DFT results

modderite (CoAs) was studied in r2SCAN meta-GGA, where its mass density equals 8.42 g/cm³, its cohesive energy per atom equals 3.99 eV per atom and its electronic DOS g(E_F) equals 0.353 per eV per atom. Experiment gives it a density of 8.22 g/cm³ (orthorhombic, 298 K).